At the a collision-limit estimate on PBE0-D3(BJ) level, the gas-phase reaction As(NiPr2)3 → As(NiPr2)2 + NiPr2 (remark: not checked against measurements) shows a common logarithm of an upper bound on the high-pressure-limit rate constant in s⁻¹ at 200 °C of 1.5, a common logarithm of an upper bound on the high-pressure-limit rate constant in s⁻¹ at 300 °C of 5.1 and a common logarithm of an upper bound on the high-pressure-limit rate constant in s⁻¹ at 400 °C of 7.5.